DFT (r2SCAN) run on amorphous InGaZnO4 generated with a cooling rate of 270 K/ps, O atom (bonded to 1 In, 1 Ga and 1 Zn; 2.72 Å from the defect) at interstitial H (charge -1; as a hydroxyl; nearest metals Zn at 2.3 Å, In at 2.5 Å, In at 2.6 Å, In at 2.7 Å and In at 2.9 Å) (remark: not checked against measurements; a learned potential made the glass; metals trap two of the electrons, and in HSE06 such forms are almost never as stable as charge +1; without the cell's charged background, about 0.2 eV higher per unit of positive charge; with the core hole its sign may differ) finished: initial-state O 1s core-level binding energy shift relative to the O average in the defect-free film = -0.14 eV, initial-state oxygen 1s core-electron binding energy minus that of the same atom without the defect = -0.06 eV